Simulation summary

* ErZrBi (No. 129): PBEsol formation energy per atom -0.64 eV atom⁻¹
* Pb3Ge2Sn (No. 119): AM05 formation energy per atom 0.24 eV atom⁻¹
* Cs2RbTl3I6 (No. 12): PET-OMAD-S (machine-learned potential) formation energy per atom -1.17 eV atom⁻¹
* TaTiW2 (No. 131): PET-OMat-S (machine-learned potential) formation energy per atom 0.00 eV atom⁻¹
* K2LiScBr6 (P4/mbm): PBEsol formation energy per atom -1.80 eV atom⁻¹
* Pb2CuO2ClBr (I4mm): rSCAN (remark: doubtful: it includes the strain energy of another functional's geometry) formation energy per atom -1.15 eV atom⁻¹
* ordered K0.5Rb0.5CdRuCl6 (No. 5): r2SCAN formation energy per atom -1.27 eV atom⁻¹
* ErOH (No. 216): PBEsol formation energy per atom -2.15 eV atom⁻¹
* Ag9Al5Ga (No. 146): BLYP (remark: doubtful: it includes the strain energy of another functional's geometry) formation energy per atom -0.02 eV atom⁻¹
* In4BP5 (I-4m2): SCAN+rVV10 formation energy per atom -0.09 eV atom⁻¹
* CsCl-type uranium antimonide: rVV10 formation energy per atom -0.29 eV atom⁻¹ [experimental value: USb (Fm-3m): formation enthalpy = -138.5 kJ/mol, or -0.7177 eV/atom (298.15 K, direct reaction calorimetry)]
* Hf2NbGe2 (P4/mbm): PBEsol formation energy per atom -0.75 eV atom⁻¹
* Ag8In3Bi (No. 160): PBEsol formation energy per atom 0.01 eV atom⁻¹
* YSb2 (No. 129): AM05 (remark: doubtful: it includes the strain energy of another functional's geometry) formation energy per atom -0.72 eV atom⁻¹
* Mo3Al4 (No. 139): PET-OMat-S (machine-learned potential) formation energy per atom -0.18 eV atom⁻¹
* Sc3In2Al2N7 (No. 160): PBEsol formation energy per atom -1.14 eV atom⁻¹
* ZnNi5 (No. 191): PBEsol formation energy per atom 0.17 eV atom⁻¹
* NbMo3S7Se (No. 156): LDA (remark: doubtful: it includes the strain energy of another functional's geometry) formation energy per atom -1.06 eV atom⁻¹
* Fe6GaCd (No. 123): LAK (remark: doubtful: it includes the strain energy of another functional's geometry) formation energy per atom 0.19 eV atom⁻¹
* LiAgAlGaS4 (No. 82): HSE06 formation energy per atom -1.04 eV atom⁻¹
* neptunium triiodide (NpI3) (No. 176): SevenNet-0+D3(BJ) (machine-learned potential) formation energy per atom -0.96 eV atom⁻¹ [experimental value: NpI3 (Cmcm): formation enthalpy = -120 kcal/mol (298 K)]
* Sr2ZrTiO6 (C2/m): RPA@r2SCAN formation energy per atom -3.48 eV atom⁻¹
* Pd6NiAl2 (No. 69): SevenNet-0 (machine-learned potential) (remark: doubtful: it relaxed to a cell whose proportions differ from the given one's by over 8%) formation energy per atom -0.57 eV atom⁻¹
* Ag2MgCl2Br2 (No. 65): vdW-DF2 formation energy per atom -1.22 eV atom⁻¹
* AuCuIn2Bi4 (No. 156): PET-OMat-S (machine-learned potential) formation energy per atom 0.06 eV atom⁻¹
* ordered LaRh2Ga0.5Al1.5 (No. 115): AM05 formation energy per atom -0.80 eV atom⁻¹
* Co2InAg3Ru4 (Amm2): r2SCAN formation energy per atom 0.27 eV atom⁻¹
* ZrPtNi3Pd (Cm), Cm order with 33% unlike pairs: PBEsol formation energy per atom -0.48 eV atom⁻¹
* InAlS3 (No. 221): PBEsol formation energy per atom -0.25 eV atom⁻¹
* ordered Ga0.625Al0.375Te0.125Se0.875 (No. 156): vdW-DF3-opt1 (remark: doubtful: it includes the strain energy of another functional's geometry) formation energy per atom -0.58 eV atom⁻¹
* LiCuPb2Cl6 (R3): LDA (remark: doubtful: it relaxed to a cell whose proportions differ from the given one's by over 8%) formation energy per atom -1.26 eV atom⁻¹
* LiScSe2 (No. 156): RPA@r2SCAN (remark: doubtful: it includes the strain energy of another functional's geometry) formation energy per atom -1.78 eV atom⁻¹